Computed values

rev-vdW-DF2 run on PbSnO2 [P21/m], sheet, 1 layer finished: CBM depth below vacuum = 2.43 eV